## hydroxylated monoclinic HfO2(-111), with 2.3 terminal OH and 2.3 bridging OH per nm², band of the bend of OH bonded to two Hf (the lower in wavenumber of 2 such; one mode per cell) at the reacting site before the step OH* + CF3COOH → O2CCF3* + H2O, 1.3 nm² cell
rev-vdW-DF2 results
remark: such values missed their lab check in r2SCAN+rVV10
wave number (harmonic): 947 cm-1

## (0001) face of 4H-SiC with each surface silicon capped by a single hydrogen atom, band of the bend of SiH bonded to three C (8 modes per cell) at the reacting site after the step Si-H* + MoO2Cl2 → Si-MoO2Cl* + HCl, cell covering 1.0 square nanometres
r2SCAN+rVV10 results
remark: the product may have lower forms; less sure, as it couples to atoms that were held
ω_harm (intensity-weighted mean): 794 cm-1
vibrational wavenumber in the harmonic approximation with hydrogen exchanged for deuterium: 595 cm-1

## otherwise hydrogen-covered silicon (110) face, band of the Si-H stretch of SiH bonded to three Si (one mode per cell) at the reacting site before the step SiH2Cl* → SiH* + HCl(g) (at two bonded surface atoms (Ge-SiH2Cl and Ge-H)), cell covering 1.3 square nanometres
rev-vdW-DF2 results
wave number (harmonic): 2058 cm-1

## β-Si3N4(0001) surface terminated with 6.0 NH2 and 6.0 NH per nm², band of the twist of NH2 bonded to two Si (mixed with the Mo-N stretch of N bonded to Mo and Si; Si-N stretch of N bonded to Mo and Si; the lower in wavenumber of 2 such; one mode per cell) at the reacting site after the step N-MoF5* + NH3 → N-MoF4(NH2)* + HF (earlier: MoF6 binds at N-H and loses F as HF; one surface proton had also moved), cell covering 1.5 square nanometres
r2SCAN+rVV10 results
remark: such values missed their lab check in r2SCAN+rVV10; the product may have lower forms
wave number (harmonic): 1088 cm-1

## amorphous SiO2 surface with 4.1 OH groups per nm², band of the bend of OH bonded to Si (mixed with the Si-O stretch of OH bonded to Si; motion of the slab's own bonds; the 4th highest in wavenumber of 4 such; 3 modes per cell), cell covering 1.5 square nanometres
PBEsol results
remark: such values missed their lab check in r2SCAN+rVV10; one small patch, and a learned potential made the glass; less sure, as it couples to atoms that were held
ω_harm (intensity-weighted mean): 836 cm-1

## gaseous HNC, name: hydrogen isocyanide
ωB97X-D3(BJ) results
harmonic wave number ν̃ of vibration 1 of 4 in order of increasing energy: 487 cm-1
harmonic wave number ν̃ of vibration 2 of 4 in order of increasing energy: 487 cm-1
harmonic wave number ν̃ of vibration 3 of 4 in order of increasing energy: 2140 cm-1
harmonic wave number ν̃ of vibration 4 of 4 in order of increasing energy: 3833 cm-1

## InGaZnO4 (indium gallium zinc oxide) (space group P2/m), Al_Zn–O_i center, Ga and Zn ordered in rows, charge -1, C1 symmetry, local vibrational mode: the highest of 5 found about its light atoms
PBEsol at r2SCAN's lattice results
remark: its lab check passed, but had no case like this; further local modes may be missing
harmonic wavenumber for a supercell of 84 lattice sites with single-k-point sampling: 916 cm-1

## H–Ge(100)(2×1) with one Ge–H bond per dimer atom, band of the bend of GeH bonded to three Ge (2 modes per cell) at the reacting site after the step Ge-H* + HfCl4 → Ge-HfCl3* + HCl, cell covering 1.3 square nanometres
rev-vdW-DF2 results
remark: the product may have lower forms
ω_harm (intensity-weighted mean): 528 cm-1